methylated amorphous SiO2 with 2.8 × 10¹⁴ Si-CH3/cm² and 1.4 × 10¹⁴ OH/cm² (SiOCH model), tris(acetylacetonato)iridium adsorbed on a full inhibitor layer of (dimethylamino)trimethylsilane (bound by SiMe3(NMe2) + H* → SiC3H9* + C2H7N; 0.7 per nm²), 1.45 nm² cell by optB88-vdW//r²SCAN+rVV10 (remark: not checked against measurements; crowded by its periodic images; one patch of a glass that a learned potential made; the slab may have a lower form) -> ΔE_ads for the molecularly adsorbed state (negative = stable) -1.43 eV
amorphous Al2O3 with 7.2×10¹⁴ OH/cm², Mo(CO)6 adsorbed on a full inhibitor layer of ethanethiol (bound by EtSH + OH* → C2H5S* + H2O; 4.5 per nm²), 1.11 nm² cell by rev-vdW-DF2//r²SCAN+rVV10 (remark: not checked against measurements; one patch of a glass that a learned potential made; the slab has a lower form) -> ΔE_ads for the molecularly adsorbed state (negative = stable) -0.37 eV
amorphous Si3N4 with 4.3×10¹⁴ cm⁻² NH2 and 4.3×10¹⁴ cm⁻² NH, RuO4 adsorbed on a full inhibitor layer of acetic acid (bound by AcOH + NH2* → C2H3O2* + NH3; 4.3 per nm²), less one molecule per cell,, 1.16 nm² cell by r²SCAN+rVV10 (remark: not checked against measurements; one patch of a glass that a learned potential made; the slab has a lower form) -> ΔE_ads for the molecularly adsorbed state (negative = stable) -0.68 eV
bare Ru(0001), (1-ethyl-1,4-cyclohexadiene)(ethylbenzene)ruthenium adsorbed on a full inhibitor layer of butanethiol (bound by BuSH → C4H9S* + ½ H2; 5.7 per nm²), less one molecule per cell,, 1.57 nm² cell by rev-vdW-DF2//r²SCAN+rVV10 (remark: not checked against measurements) -> ΔE_ads for the molecularly adsorbed state (negative = stable) -0.71 eV
bare W(110), bis(diethylamino)silane adsorbed on a full inhibitor layer of (dimethylamino)trimethylsilane (bound by SiMe3(NMe2) → SiC5H14N* + ½ H2; 2.0 per nm²), less one molecule per cell,, 1.48 nm² cell by optB88-vdW//r²SCAN+rVV10 (remark: not checked against measurements) -> ΔE_ads for the molecularly adsorbed state (negative = stable) -3.23 eV